| formula | space group | method | calculated bandgap [eV] |
|---|---|---|---|
| Br2PPb2Rb | P-6m2 | HSE06@PBE | 0.58 |